Simulation summary

When Ni2CuIn in I4/mmm is calculated with MS-B86bl, the near-Fermi-level density of states (DOS, window half-width ≈ 0.2 eV) is 0.384 states/eV per atom and the average Fermi velocity is 6.374 10⁵ m/s.
We ran DFT-PBEsol on Sr3Ag2Cu2P4 in P-3m1 and found that its average volume per atom is 20.8 Å³/atom.